Computed values

At the r²SCAN+rVV10 level, the band of the torsion of OH2 bonded to La (mixed with the rock of OH2 bonded to La; one mode per cell) at the reacting site after the step La-O-H* + Hf(NMe2)4 → La-O-Hf(NMe2)3* + HNMe2 (earlier: LaCp3 binds at O-H and loses Cp as CpH, then H2O replaces the grafted group's Cp with OH, releasing CpH (twice)) on OH-terminated α-cristobalite SiO2(101) with 4.9 single Si-OH groups per nm² (1.6 nm² cell) (remark: other bonds also changed, which the equation doesn't show; the product may have lower forms) shows an assigned motion's contribution to the vibrational band of 45 %.